Computed values

According to r²SCAN, rhombohedral LuSn2NbO6 (lutetium tin niobium oxide) in No. 160 has a density ρ of 6.78 g/cc, an energy above the convex hull of competing phases of 158 meV/atom and a cohesive energy per atom of 5.89 eV/atom.
According to r²SCAN, orthorhombic BaMnP2 (barium manganese phosphide) in No. 38 has a density ρ of 4.42 g/cc, an energy above the convex hull of competing phases of 31 meV/atom and a cohesive energy per atom of 4.01 eV/atom.